compound & symmetry & method & largest long-lived d-shell local moment in the paramagnetic state [μ_B] & maximum equal-time d-shell moment [μ_B] & quasiparticle mass enhancement \\
\hline
orthorhombic RuCo$_{6}$Rh$_{2}$ intermetallic & Immm & PBEsol+DMFT & 0.448 & 1.570 & 1.674 \\